First-principles data

We ran r2SCAN+U on MnFe₃(PO₄)₄ [No. 6] and found that its elastic constant (C46) is 5.2 GPa.
We ran r2SCAN+rVV10 on C₆H₁₂O₁₄P₂Zn [No. 2] and found that its computed band gap is 3.7 eV.
We ran DFT (r2SCAN) on LaCo2Si2 [P4/nmm] and found that its formation energy is -0.6 eV per atom.
We ran DFT (r2SCAN) on Sm-type yttrium and found that its elastic constant (C11) is 83.1 GPa, its elastic constant (C12) is 27.9 GPa, its elastic constant (C13) is 16.1 GPa, its elastic constant (C33) is 83.5 GPa, its elastic constant (C44) is 25.2 GPa and its elastic constant (C14) is 4.8 GPa.
When Ir₂InSi₂ [No. 139] is calculated with DFT (r2SCAN), the shear modulus is 29.6 GPa, the Young's modulus is 83.7 GPa, the Poisson ratio is 0.42, the density is 11.5 g/cm³, the hydrostatic bulk modulus is 166 GPa and the universal anisotropy index is 3.8.
We ran r2SCAN+rVV10 on Zn2P2Se6 [C2/m] and found that its elastic constant (C11) is 107 GPa, its elastic constant (C12) is 34.8 GPa, its elastic constant (C13) is 6.5 GPa, its elastic constant (C22) is 108 GPa, its elastic constant (C23) is 6.5 GPa and its elastic constant (C33) is 34.0 GPa.
We ran DFT (r2SCAN) on BiZn2IrO8 [Cmmm] and found that its formation energy is -1.0 eV per atom.
We ran r2SCAN+rVV10 shifted to the HSE06 gap on NaCd₂ScCl₈ [No. 10] and found that its refractive index at 589 nm (at 34° from c) is 1.84, its refractive index at 589 nm (at 34° from a) is 1.88 and its refractive index at 589 nm (along b) is 1.89.
We ran DFT (r2SCAN) on RbBaZn₂F₈ [No. 82] and found that its computed whole band gap of the insulating spin is 6.38 eV.
We ran DFT (r2SCAN) on Ta5NbIr2 [P-4m2] and found that its states at the Fermi level is 0.34 per eV per atom.
When C15H17F2NO [P-1] is calculated with r2SCAN+rVV10 shifted to the HSE06 gap, the refractive index at 589 nm (at 43° from b) is 1.58, the refractive index at 589 nm (at 36° from a) is 1.74 and the refractive index at 589 nm (at 24° from c) is 1.75.
We ran r2SCAN+rVV10 shifted to the HSE06 gap on GaPaI₆ [No. 12] and found that its computed onset above band gap is 0.43 eV, its onset of direct absorption at 10 per μm is 2.40 eV, its direct absorption at 589 nm is 0.39 per μm and its efficiency of an ideal solar cell 0.5 μm thick by direct absorption is 15.9 %.